Calculated properties

Fr2AgInCl6 (space group Fm-3m), neutral In vacancy, 40-atom cell, from the pure elements; DFT-PBEsol; formation energy 4.48 eV
CaZnIn4, (110)-cut slab, ~13 Å thick, indexed on the ordered crystal's axes, outermost Ca replaced by Mg; DFT (LDA); density of states within about 0.2 eV of the Fermi level 0.365 states/eV per atom
Mn5FeCo4 (space group #123), (110) face, 7.9 Å thick; DFT-PBEsol (remark: doubtful); surface energy 2.75 J/m2
HfZr2Ti3N6 (space group P2/m), neutral C interstitial, 24-atom cell, from the pure elements; r2SCAN+SOC (remark: doubtful: it includes the strain energy of another functional's geometry); formation energy 3.45 eV
AgCu3Al6 (space group P3m1), Si substituting for Al (site 2 of 6), 1 in 18; DFT-PBEsol; density of states within about 0.4 eV of the Fermi level 0.299 states/eV per atom
NpAsS (space group #129), (100) face, 7.6 Å thick; SOGGA (remark: doubtful: it includes the strain energy of another functional's geometry); surface energy 1.39 J/m2
PuS (space group Fm-3m), P substituting for S, 1 in 16; DFT-PBEsol; substitution energy 1.22 eV
ordered Hf0.75Ti0.25Bi (space group #59); MACE-MPA-0 (machine-learned potential) (remark: doubtful: it includes the strain energy of another functional's geometry); formation energy -0.17 eV/atom
Zn2GeO4 (space group R-3), neutral O vacancy (site 2 of 4), 42-atom cell; DFT-r2SCAN; mean outward shift of the defect site's first shell of neighbours -0.191 Å; largest shift of a host atom 0.377 Å
NiNbP2 (space group P63/mmc), (11-20) surface, 8.4 Å film; vdW-DF2; density of states within about 0.2 eV of the Fermi level 0.456 states/eV per atom
β-LiSn, (001) face, 17.1 Å thick; optB86b-vdW; calculated band gap 0.00 eV; vs experimental value: bulk LiSn (phase not stated): band gap = 0 eV (metallic, no gap)
Sc3Zn2In (space group #123); r2SCAN+D3(BJ); density of states within about 0.4 eV of the Fermi level 0.647 states/eV per atom